{"compound": "tetragonal MgK2Br2Cl2", "space_group": "I4/mmm", "method": "HSE", "effective mass of electrons [m_0]": 0.37}
{"compound": "alpha′-FeCo", "method": "r²SCAN", "density of states within about 0.2 eV of the Fermi energy [states/eV per atom]": 0.356, "avg. Fermi velocity vF [10⁵ m/s]": 5.907, "spin polarization around the Fermi energy [%]": -22.04, "max. atomic spin moment ms [Bohr magnetons]": 3.106, "measured": "ordered moment 2.9 μB (for Fe)"}
{"compound": "monoclinic C2H6N4Se2", "space_group": "P21/c", "system": "under biaxial strain of +1.5% in the (001) plane, other dimensions fixed", "method": "DD-RSH-CAM", "theoretical minimum direct band gap [eV]": 3.096}
{"compound": "rhombohedral Ge2Si9C5", "space_group": "R3m", "method": "GGA-PBEsol", "mean atomic volume [Å³/atom]": 14.2}